{"formula": "trigonal MoTaS3Se", "sg": "#156", "case": "+1% biaxial strain parallel to (0001)", "xc": "PBE+D3(BJ)", "density of states within about 0.2 eV of the Fermi energy [states/eV per atom]": 0.418, "strain energy per atom [meV atom⁻¹]": 2.672, "avg. in-plane stress (+ = tension) [GPa]": 2.464}
{"formula": "orthorhombic ordered W0.75Mo0.25O3", "sg": "#25", "case": "+3% strain applied along the [010] axis", "xc": "DFT (r2SCAN)", "strain energy per atom [meV atom⁻¹]": 8.862, "tension-positive uniaxial stress [GPa]": 6.884}
{"formula": "tetragonal GaSrLiP2", "sg": "#119", "case": "in the unit cell of LiBaGaP2", "xc": "GW (G0W0@PBE)", "calculated E_gap [eV]": 1.38}
{"formula": "orthorhombic Ga3PAsSb", "sg": "#44", "xc": "DFT-PBEsol", "mass density [g/cm³]": 5.124, "mean nearest-neighbour distance [Å]": 2.455, "a [Å]": 4.060, "cell length b [Å]": 4.061, "c-axis lattice parameter [Å]": 17.17, "mean distance between the gallium site and the 4 closest atoms [Å]": 2.486}